At the HSE06 ΔSCF on r2SCAN+rVV10 geometries level, a surface Zn atom (bonded to 3 O, and to O of the adsorbate; 1.4 Å below the adsorbate-free surface's top heavy atom; one of 2 alike) beside the adsorbed product of the step OH* + HCOOH → O2CH* + H2O on hydroxylated wurtzite ZnO(0001) with a bridging OH density of 5.6 × 10¹⁴ cm⁻² (adsorbed at an areal density of 0.92/nm²) (remark: the slab has an unscreened polarization field; the slab's own field lowers the top's lines by roughly 0.2 eV against the substrate's; its calibration, in a metal, may not carry over; the product may have lower forms) shows a Zn 2p3/2 core-level binding energy (CLBE, from the surface's pre-adsorption vacuum level, aligned to one measured peak) of 1024.31 eV.